Calculated properties

PBEsol ΔSCF on HSE06 geometries predicts that a Zr atom (bonded to 1 F at 2.13 Å and 6 O at 2.13 to 2.34 Å; bonded to the added F; 1.6 Å into the orthorhombic Hf0.5Zr0.5O2 from the interface) at an O vacancy with added F (charge 0; spin moment 1 μB; 0.7 Å into the orthorhombic Hf0.5Zr0.5O2 from the interface) in a stack of orthorhombic Hf0.5Zr0.5O2(100) film on an amorphous SiO2 substrate (remark: atoms' shifts narrowly missed their lab check; one small model of the interface; the alloy is an ordered stand-in) has a Zr 3d shift, initial-state part, relative to the mean line inside the defect-free orthorhombic Hf0.5Zr0.5O2 of -0.39 eV and a final-state (screening) component of the Zr 3d binding-energy shift with respect to the mean peak position inside the orthorhombic Hf0.5Zr0.5O2 without the defect of -0.77 eV.
LC-ωPBE-D3(BJ)/SMD//B3LYP-D4 gives silicon cluster Si(SiH3)2(OH)-H: Si-H cleavage by acid hydrolysis with aqueous H3O⁺ (3 further explicit waters, etchant at 1 mol/L, direct path with no adduct) (remark: this method missed its lab check; probably too high, as the hydronium must stay beside the bond) a ΔG‡ at 25 °C (maximum rise in G from the reactants or any prior minimum) of 117.6 kJ mol⁻¹ and a log10 of the reaction rate per bond in 1/s from the Eyring equation at 25 °C with 1 M etchant of -7.8.
r2SCAN+rVV10 gives a shorted capacitor of polar (Pca21) ZrO2 (111) between Co(0001) electrodes (6 cation planes thick, hcp Co strained to fit the film, abrupt single-domain model, polarization counted from cubic fluorite, planes counted from the interface that the polarization points away from) (remark: not checked against measurements; an electrode reconstructed) an out-of-plane polar displacement of cations relative to anions in cation layer 1 of 0.16 Å, an out-of-plane polar displacement of cations relative to anions in cation layer 2 of 0.17 Å, an out-of-plane polar displacement of cations relative to anions in cation layer 3 of 0.17 Å, an out-of-plane polar displacement of cations relative to anions in cation layer 4 of 0.17 Å, an out-of-plane polar displacement of cations relative to anions in cation layer 5 of 0.17 Å and an out-of-plane polar displacement of cations relative to anions in cation layer 6 of 0.18 Å.
ωB97X-D3(BJ) predicts that gaseous PdF(acac) (name: (acetylacetonato)fluoropalladium) has a zero-point vibrational energy (ZPVE) of 3.159 eV.
binary-encounter-Bethe (BEB) theory on G0W0 levels//ωB97X-D3(BJ) gives gaseous InH2(AsH3) (name: (arsine)dihydridoindium) (remark: not checked against measurements) a total electron impact ionisation cross-section at 8 eV of 0.313 Å², a total electron impact ionisation cross-section at 10 eV of 0.819 Å², a total electron impact ionisation cross-section at 12 eV of 1.74 Å², a total electron impact ionisation cross-section at 15 eV of 3.31 Å², a total electron impact ionisation cross-section at 20 eV of 5.94 Å² and a total electron impact ionisation cross-section at 30 eV of 9.09 Å².
DFT-r2SCAN predicts that the Rh-H pair (Rh on Cu's site and interstitial H) in Cu (Fm-3m) (108-site supercell) has a Rh–H separation in the most stable configuration found of 1.73 Å.
HISS gives near-interfacial O_i defect in an a-HfO2/a-In2O3 stack (1.1 Å into the amorphous In2O3 from interface 2, bonded to 2 In + 1 O at charge +2, bonded to 1 Hf + 3 In at charge -2, Fermi level at the VBM of amorphous In2O3, against O2 molecules) (remark: one site in one model; includes a wider rearrangement of the stack; the defect moves or rebonds away from this site; not converged with the cell's size; not checked against measurements) a formation energy for a defect charge of 0 of 0.18 eV and a formation energy for a defect charge of -1 of 3.27 eV.
PBEsol on r2SCAN+rVV10 geometries gives a capacitor stack at 0 V (film: wurtzite AlN (0001), both electrodes: Ru (0001)) (8 cation planes thick, hcp Ru strained to fit the film, abrupt single-domain model, with 1/3 N removed for each outermost cation at its top interface, polarized away from the top interface) (remark: the same calculation in HSE06 missed its lab check) an E_C − E_F at the interface that the polarisation points away from of 1.91 eV, an electron barrier Φ_e at the interface with positive bound polarization charge of 2.69 eV, a hole barrier height for polarization directed away from the interface of 2.32 eV and a hole Schottky barrier height with polarization pointing toward the interface of 1.55 eV.